Calculated properties

formula; case; theory; remark; infrared intensity (per cell, field normal to the surface) [km/mol]
dried a-SiO2 surface (strained, exposed Si, 1.4 free OH nm⁻²); band of the symmetric Hf-Cl stretch of Cl bonded to Hf (one mode per cell) at the reacting site after the step O-H* + HfCl4 → O-HfCl3* + HCl, 1.5 nm² cell; rev-vdW-DF2; "not checked against measurements; one small patch, and a learned potential made the glass; the product may have lower forms"; 0.0
otherwise H-covered Si(001)-2×1, with its top layer of Ge; "band of the wag of H bonded to B and Ge (mixed with the rock of BH2 bonded to two Ge; twist of BH2 bonded to two Ge; one mode per cell) at the reacting site after the step B2H6(g) → BH3* + BH3(g) (at the two atoms of one dimer (bare Ge and bare Ge)), 2.4 nm² cell"; DFT-PBEsol; "not checked against measurements; the product may have lower forms"; 0.0
β-Si3N4(0001) surface terminated with 6.0 NH2 and 6.0 NH per nm²; band of the antisymmetric deformation of CH3 bonded to O (6 modes per cell) at the reacting site after the step N-H* + Hf(OMe)4 → N-Hf(OMe)3* + MeOH, 1.5 nm² cell; r2SCAN+rVV10; "not checked against measurements; the product may have lower forms"; 4.2